Calculated properties

Formula & Symmetry & Case & Functional & Result \\
\hline
Ca4LaB3O10 & Cm & chlorine substitutional on oxygen (site 2 of 6), on 1 of 20 sublattice sites & PBEsol & net spin moment of the cell 1 μB; largest spin moment on one atom 0.108 μB \\
InGa7PSb7 & Cm & neutral antimony vacancy (site 3 of 7), calculated in a cell of 32 atoms & r2SCAN & mean outward shift of the defect site's first shell of neighbours -0.261 Å; largest shift of a host atom 0.811 Å \\